crystal & functional & remark & formation energy (reference species: CH4(g), H2(g)) [eV] \\
\hline
CH2CCH adsorbed on Mo(111) & optB88-vdW//rev-vdW-DF2 & the same calculation in rev-vdW-DF2 missed its lab check & 2.01 \\